Computed values

PBE run on Y2AlBN4 (Cm), at 7.5 GPa finished: directionally averaged hole effective mass (harmonic mean) = 1.872 m₀